Q: What does HSE06 give for Co-substituted m-phase ZrO2 (P21/c) with a Co cation fraction of 6.25% and a compensating O-vacancy fraction of 3.12% (zero stress, one Zr30Co2O62 special quasirandom structure (SQS))?
A: The direction-averaged clamped-strain static permittivity is 18.8, the minimum principal static dielectric constant (clamped, constant strain) is 16.2, the intermediate principal clamped static permittivity ε^S is 19.7 and the largest principal static relative permittivity ε^S is 20.6.

Q: What does B2GP-PLYP-D3(BJ)//ωB97X-D3(BJ) give for the F⁻ + GaF2·py channel in gas-phase DEA to the pyridine adduct GaF3·py (py: pyridine) (remark: not checked against measurements)?
A: The thermochemical threshold at 0 K is 2.35 eV.

Task: estimate the r2SCAN+rVV10 result for a single adatom of Ru at a step of type A (square microfacet) on Ir(111) (remark: this method missed its lab check on metal adatoms; functionals disagree on its spin).
Answer: adsorption energy at the step foot, relative to the free atom (negative = bound) -6.487 eV

Q: What does r2SCAN+rVV10 give for adsorbed F atom on the bare (0001) surface of ruthenium (0.99 adsorbates per nm²)?
A: The shortest F_ads–Ru_surf bond distance is 2.23 Å.

Task: estimate the DD-PBE0 on HSE06 geometries result for As on Si's site next to C on Si's site in alpha-quartz SiO2 (P3221) (charge 0, spin 1/2, about C1 symmetry, nucleus: Si with 4 O at 1.61 to 1.62 Å, 3.18 Å from the atom with the most spin) (remark: this charge is never the stable one).
Answer: spin density integrated over the atom's Voronoi cell 0.005 electrons

Task: estimate the r2SCAN+rVV10 result for BF3 adsorbed on the clean TiN(100) surface (adsorbed as the whole molecule, 0.86 per square nanometre).
Answer: energy cost of deforming the surface to its adsorbed geometry 0.37 eV, adsorbate contribution to the deformation energy 2.47 eV, adsorbate-surface interaction energy E_int at the adsorbed geometry -4.81 eV, ΔE_c,nl on adsorption (nonlocal dispersion term) -0.26 eV, adsorption ΔZPE 0.02 eV and highest-frequency harmonic mode of the adsorbate 1111 cm^-1

Task: estimate the HSE06 result for As on Si's site in β-Si3N4 (P63/m) (net spin 0 μB at charge +1 and 1 μB at charge 0) (remark: one charge is never the lowest (negative U); such energies were too low in their lab check).
Answer: vertical emission energy for recombination of a conduction band electron with the defect in charge state +1 0.72 eV, vertical photoionization energy for electron emission from charge state 0 3.70 eV, photon energy of vertical emission on hole capture at charge 0, if radiative 2.06 eV and vertical excitation energy from the VBM to the defect level, initial charge state +1 5.05 eV

Task: estimate the PBE0-D4//rev-vdW-DF2 result for solid Ga(C11H24N3)3 (C11H24N3 has SMILES CCN(CC)C(=NC(C)C)[N-]C(C)C) (molecular crystal, space group C2/c, Z = 2 in the primitive cell, hypothetical structure based on the In analogue) (remark: the same calculation in rev-vdW-DF2 missed its lab check on differences between like compounds).
Answer: vibrationless sublimation energy Δ_subE at 0 K 129.0 kJ/mol, sublimation enthalpy at 298 K from the static energy with a −2RT correction 124.1 kJ/mol and D4 dispersion contribution to the static sublimation energy 161.6 kJ/mol

Task: estimate the r2SCAN result for an In atom (bonded to 4 O; to 5 O without the defect; 3.01 Å from the defect) at an O vacancy holding one H (charge -1; as H on metal; the missing O was bonded to 2 Ga and 1 Zn; nearest metals Ga at 1.6 Å, Zn at 2.0 Å, In at 3.0 Å, Zn at 3.2 Å and Zn at 3.4 Å) in amorphous In-Ga-Zn-O (In:Ga:Zn = 1:1:2) (remark: such values missed their lab check, which had only other elements; a learned potential made the glass; it may ionize in a larger cell; metals trap two of the electrons, and in HSE06 such forms are almost never as stable as charge +1; includes a lasting rearrangement of the glass).
Answer: C_Q(¹¹⁵In) -268 MHz and electric-field-gradient (EFG) asymmetry η 0.66

Q: What does HSE06 + transition-state theory with a kT/h prefactor give for an O vacancy near the interface of monoclinic HfO2 with its (001) face on amorphous SiO2 (0.2 Å into the monoclinic HfO2 from interface 1, total charge 0, reaction: the O vacancy + H2 → 2 H on its cations) (remark: one path at one site in one model; not checked against measurements)?
A: The log₁₀ of the forward reaction rate (s⁻¹) including zero-point energy at 125 °C is 1.8, the log₁₀ of the forward reaction rate (s⁻¹) including zero-point energy at 400 °C is 6.6, the zero-point-corrected log10 of the reverse reaction rate in s⁻¹ at 125 °C is -7.8 and the zero-point-corrected log10 of the reverse reaction rate in s⁻¹ at 400 °C is 0.9.

Q: What does ωB97M-V/SMD//B3LYP-D4 give for the reaction of Si(OH)3-OH with the H2PO4⁻ ion in water that breaks the Si-O bond (associative attack at 1 molar etchant, with 3 more water molecules included explicitly) (remark: this method missed its lab check)?
A: The G_rel of the reactant complex (RC) at 25 °C, with the infinitely separated reactants set to zero is 9.3 kJ/mol, the free energy of TS1 (Si–O formation with H transfer) relative to the isolated reactants at 25 °C is 58.6 kJ/mol, the Gibbs free energy of the intermediate (adduct) relative to the separated reactants at 25 °C is 45.2 kJ/mol, the Gibbs free energy change ΔG on going from the separated reactants to the second TS (Si–O scission) at 25 °C is 52.0 kJ/mol and the relative free energy of the product complex (PC) at 25 °C, with the sum of the isolated reactants set to zero is 1.2 kJ/mol.

Q: What does r2SCAN give for a Ga atom (bonded to 4 O; 3.12 Å from the defect) at interstitial H (charge -1; as H on metal; nearest metals Zn at 1.7 Å, Zn at 1.8 Å, Zn at 1.9 Å, Ga at 3.1 Å and Ga at 3.5 Å) in amorphous ternary oxide containing gallium and zinc in a mole ratio of 2 to 1 (remark: such values missed their lab check; a learned potential made the glass; usually not the lowest form at this charge; includes a lasting rearrangement of the glass)?
A: The ⁷¹Ga quadrupole coupling C_Q (eQV_zz/h) is -19.8 MHz and the electric-field-gradient (EFG) asymmetry η is 0.57.

Q: What does ωB97M-V//ωB97X-D3(BJ) give for the gas-phase dissociation TaF5(NH3)⁺ (in loosely held pieces) → TaF5 + NH3⁺ (remark: not checked against measurements)?
A: The dissociation energy (T = 0 K) is 0.72 eV.

Q: What does HSE06 on r2SCAN geometries give for an O atom (bonded to 1 In, 2 Ga and 1 Zn; 3.96 Å from the defect) at interstitial H (charge -1; as H on metal; nearest metals Ga at 1.8 Å, Zn at 1.8 Å, Zn at 2.0 Å, Ga at 2.7 Å and In at 3.5 Å) in amorphous InGaZnO4 (cooled at 270 K/ps) (remark: such values missed their lab check; a learned potential made the glass; usually not the lowest form at this charge)?
A: The nuclear quadrupole coupling constant C_Q of ¹⁷O is -2.58 MHz.

Q: What does PBEsol (partly with r2SCAN force constants) + T-matrix and Boltzmann transport give for a vacancy on the In sublattice of ZB indium arsenide (BTE-RTA, T = 300 K, q = -3, n_def = 1e20 cm⁻³, carrier-phonon scattering not included) (remark: the same calculation in r2SCAN missed its lab check on dopants that give free carriers; the defect's scattering is probably a little low; from a small supercell, whose images affect the defect strongly; the host's gap nearly or wholly closes in this functional; a lower structure may have been missed; this charge state may not be the stable one)?
A: The frequency below which phonons carry 50% of the heat is 0.66 THz and the phonon mean free path at 50% cumulative thermal conductivity is 360 nm.

Q: What does transition-state theory on HSE06-D3(BJ)//r2SCAN+rVV10 give for the reaction Si2H6(g) → SiH3* + SiH3* (dissociative adsorption; SiH3 goes to the Si atom and SiH3 to the Sn atom) at the two atoms of one dimer (bare Si and bare Sn) on 2×1-reconstructed Si(001), otherwise H-terminated (A = 2.36 nm² per surface cell) (remark: r2SCAN+rVV10 missed its lab check on barriers; one fragment hasn't reached its own site)?
A: The log rate (base 10, s⁻¹ per free site) with the gas at 1 Torr as the initial state, at 400 °C is 3.2, the log rate (base 10, s⁻¹ per free site) with the gas at 1 Torr as the initial state, at 600 °C is 2.9, the log rate (base 10, s⁻¹ per free site) with the gas at 1 Torr as the initial state, at 800 °C is 2.7, the log rate (base 10, s⁻¹ per free site) with the gas at 1 Torr as the initial state, at 1000 °C is 2.7, the lg(k/s⁻¹), adsorbed state → TS, at 400 °C is 9.2 and the lg(k/s⁻¹), adsorbed state → TS, at 600 °C is 9.9.